First-principles data

Calculations on Co4NbRu in F-43m, No. 216 with r²SCAN yield an imaginary part of the dielectric constant due to interband transitions at 0.5 eV of 146, an imaginary part of the dielectric constant due to interband transitions at 0.75 eV of 95, an imaginary part of the dielectric constant due to interband transitions at 1 eV of 65, an imaginary part of the dielectric constant due to interband transitions at 1.25 eV of 43, an imaginary part of the dielectric constant due to interband transitions at 1.5 eV of 34 and an imaginary part of the dielectric constant due to interband transitions at 2 eV of 29.